Simulation summary

[DFT (r2SCAN)] Y2LaH6 (I4/mmm): volume = 12.8 Å³ per atom
[r²SCAN+U+rVV10] Pb9Ti5O28 (P-1): volume = 12.3 Å³ per atom